Computed values

r2SCAN-D4/SMD//B3LYP-D4 predicts that hydrolysis of the Ge–Si bond in the SiGe cluster model Ge(GeH3)(SiH3)(OH)-SiH3 by H2O in aqueous solution (3 additional explicit water molecules, pure water, direct pathway without an adduct, not the lowest path found) (remark: this method missed its lab check; rough, as a constrained structure stands in for a saddle; ωB97M-V's barriers for Ge and SiGe are far above those from measured etch rates) has a Gibbs energy barrier at 25 °C (largest rise from the reactants or any minimum reached first) of 164.9 kJ/mol.